Calculated properties

[DFT-HSE06] sinoite (Si₂N₂O), Si-site vacancy (VSi), in its lowest form at each charge (remark: not checked against measurements): algebraically smallest eigenvalue of Pij, the elastic dipole tensor, in the 0 charge state (positive if the crystal expands) = -28.0 eV, middle principal value of the elastic dipole tensor Pij at q = 0 (positive = expands the crystal) = -4.8 eV, largest principal value of the elastic dipole tensor in charge state 0 (positive for lattice expansion) = 9.8 eV
[DLPNO-CCSD(T)/CBS//B3LYP-D4 plus ωB97M-V/SMD solvation] the aqueous reaction H2O + Hf(OH)3(OHfF3) → HfF3(OH) + Hf(OH)4, undissociated molecules at 1 mol/L in pure water, no explicit solvent (remark: checked against only a few measurements): free energy of reaction ΔGr (T = 25 °C) = 15.8 kJ/mol